DFT results

With r²SCAN+rVV10, we obtain for HfTl2O3 in Cmcm an atomic volume of 18.2 Å³/atom.
Calculations on Si4O7 in C2/c with r2SCAN yield an atomic volume of 11.0 Å³/atom.